Task: estimate the DFT-HSE06 result for In2Al2PAs3 [Cmm2] (-1.5% biaxial strain in the (001) plane).
Answer: longest distance from In to its first shell of neighbours 2.602 Å and strain normal to the (001) plane 1.519 %

Task: estimate the DFT-r2SCAN result for monoclinic La3In4Ge2 [C2/m] (under biaxial strain of +3% in the (001) plane).
Answer: longest distance from In to its first shell of neighbours 2.865 Å and strain normal to the (001) plane -0.729 %

Q: What does DFT-r2SCAN give for Ti5In4 [I4/mmm] (+4.5% shear strain between [100] and [001]) (remark: doubtful: the cell may not be fully relaxed)?
A: The longest distance from In to its first shell of neighbours is 3.411 Å.

Q: What does DFT-PBEsol give for monoclinic Fe3In4 [C2/m] (under 8 GPa)?
A: The longest distance from In to its first shell of neighbours is 2.804 Å and the change in volume is -8.662 %.

Q: What does DFT-r2SCAN give for YbNiIn2 [Cmcm] (-3% uniaxial strain along [010])?
A: The longest distance from In to its first shell of neighbours is 3.365 Å and the mean transverse strain is 0.838 %.

Task: estimate the DFT-HSE06 result for InS [Pnnm] (+0.5% uniaxial strain along [001]).
Answer: longest distance from In to its first shell of neighbours 2.804 Å and mean transverse strain -0.188 %

Task: estimate the DFT-HSE06 result for monoclinic Cu2In2Te3S [C2] (uniaxial strain ε = +2.4% along [001]).
Answer: longest distance from In to its first shell of neighbours 2.819 Å and mean transverse strain -0.917 %

Task: estimate the DFT-PBEsol result for triclinic Fe9Al8In4 [P1] (under biaxial strain of +2.25% in the (100) plane).
Answer: longest distance from In to its first shell of neighbours 3.297 Å and strain normal to the (100) plane -1.550 %